Computed values

DFT-HSE06 run on Ga4InP4As (space group Cm), silicon on the gallium site (Si_Ga) (site 3 of 4), substitution level 1/12 (remark: doubtful: it includes the strain energy of another functional's geometry) finished: substitution energy E_sub = 1.91 eV
r2SCAN+D3(BJ)-ATM run on ZnSrO2 (space group P3_121), nitrogen on the oxygen site (N_O), substitution level 1/18 finished: substitution energy E_sub = 4.92 eV
PET-OMat-S (machine-learned potential) run on USb2 (space group P4/nmm), phosphorus on the antimony site (P_Sb) (5-fold site), substitution level 1/16 finished: substitution energy E_sub = -0.30 eV
r2SCAN+rVV10 run on MoWSe2Te2 (space group Pmm2), antimony on the tellurium site (Sb_Te) (next to 3 W), substitution level 1/8 finished: substitution energy E_sub = 1.37 eV
DFT-r2SCAN run on In2RhMg6 (space group P31m), gallium on the indium site (Ga_In), substitution level 1/12 finished: substitution energy E_sub = 0.04 eV
PET-MAD-S 1.6 (machine-learned potential) run on ordered Sc0.5Al0.5N (space group Pm), germanium on the aluminum site (Ge_Al) (site 3 of 4), substitution level 1/8 finished: substitution energy E_sub = 2.43 eV
rev-vdW-DF2 run on Ti2ZrTe6 (space group P-31m), molybdenum on the titanium site (Mo_Ti), substitution level 1/6 finished: substitution energy E_sub = 2.14 eV
DFT-r2SCAN run on half-Heusler TiPtGe (space group F-43m), Rh substituting for Ti, 1 in 8 finished: substitution energy E_sub = 3.96 eV
DFT-r2SCAN run on Li8N2Te (space group I4_1md), arsenic on the nitrogen site (As_N), substitution level 1/8 finished: substitution energy E_sub = -0.21 eV
DFT-HSE06 run on Sn2Ge5 (space group P-1), antimony on the germanium site (Sb_Ge) (site 2 of 5), substitution level 1/20 (remark: doubtful) finished: substitution energy E_sub = 0.60 eV
DFT-HSE06 run on YAgIn5 (space group P4/mmm), Zn substituting for In (12-fold site), 1 in 20 finished: substitution energy E_sub = 0.13 eV
rVV10 run on TiS3 (space group P21/m), Ge substituting for S (site 2 of 3), 1 in 24 finished: substitution energy E_sub = 1.34 eV
r2SCAN+SOC run on MgAu14Cu (space group P4/mmm), Zn substituting for Au (site 4 of 5), 1 in 28 (remark: doubtful: it includes the strain energy of another functional's geometry) finished: substitution energy E_sub = -0.28 eV
PET-OMat-S (machine-learned potential) run on Ta7Mo (space group P-1), Hf substituting for Ta (next to 4 Mo and 4 Ta), 1 in 28 finished: substitution energy E_sub = 0.32 eV
DFT (LDA) run on ZrSe3 (space group P2_1/m), zinc on the selenium site (Zn_Se) (site 2 of 3), substitution level 1/24 (remark: doubtful: it includes the strain energy of another functional's geometry) finished: substitution energy E_sub = -0.19 eV
DFT-r2SCAN run on TaCo2Al (space group Fm-3m), W substituting for Al, 1 in 8 finished: substitution energy E_sub = 2.06 eV